First-principles data

| compound | space group | case | experimental value | theory | remark | result |
|---|---|---|---|---|---|---|
| NiTeSe5 | P1 | - | - | r2SCAN+rVV10 | - | crystallographic density Dx 5.69 g cm⁻³; E_hull (compound itself excluded from the hull) 48 meV/atom; cohesive energy Ec 3.10 eV/atom |
| YScO2(O2) | Imma | - | - | r2SCAN | - | crystallographic density Dx 4.63 g cm⁻³; E_hull (compound itself excluded from the hull) 134 meV/atom; cohesive energy Ec 6.35 eV/atom |
| magnesium vanadium oxide (Mg2VO3) | Cm | - | - | r2SCAN+U | - | ΔHf -2.74 eV/atom |
| magnesium palladium titanium oxide (Mg3Pd5Ti3O19) | P-1 | - | - | r2SCAN+U | - | computed smallest valence-to-conduction band separation at the same k-point 1.50 eV |
| tantalum vanadium beryllium carbide (TaV2Be16C10) | P4/mmm | - | - | r2SCAN | - | ΔHf -0.25 eV/atom |
| zirconium oxide (Zr3O) | P6222 | - | - | r2SCAN | - | crystallographic density Dx 6.69 g cm⁻³; E_hull (compound itself excluded from the hull) 19 meV/atom; cohesive energy Ec 6.48 eV/atom; total DOS at the Fermi energy 0.64 per eV per atom |
| SrCaRuH6 | F-43m | - | - | r2SCAN | - | K0 56 GPa |
| La2FeRhTe6 | P21/c | - | - | r2SCAN+rVV10 | - | crystallographic density Dx 7.36 g cm⁻³; E_hull (compound itself excluded from the hull) 85 meV/atom; cohesive energy Ec 4.47 eV/atom; total DOS at the Fermi energy 0.36 per eV per atom |
| titanium cobalt zinc antimonide (TiCoZnSb2) | Pmn21 | - | - | r2SCAN+rVV10 | - | average volume per atom 19.7 Å³/atom |
| MnO | P63/mmc | - | MnO (manganosite, Fm-3m): bulk modulus = 144 GPa (isothermal, static compression) | r2SCAN+U | - | K0 131 GPa |
| ordered Sn0.125Ge0.875P2 | Pm | - | - | r2SCAN | - | shear modulus 16 GPa; Young's modulus 39 GPa |
| ordered W0.5Mo1.5N3 | Cmcm | - | - | r2SCAN | - | average volume per atom 10.7 Å³/atom |
| As2TeSe2 | R-3m | (01-18) facet | - | r2SCAN+D4 | perhaps lowered by a distortion | γ_surf 0.36 J/m^2 |
| intermetallic MnCo2Al4 | R-3m | - | - | r2SCAN | - | ΔHf -0.41 eV/atom |
| ordered Ge0.4Si0.6Se | P-1 | - | - | r2SCAN | - | crystallographic density Dx 4.07 g cm⁻³; E_hull (compound itself excluded from the hull) 44 meV/atom; cohesive energy Ec 3.79 eV/atom |
| CaYMnZrO6 | Cc | - | - | r2SCAN | - | K0 162 GPa |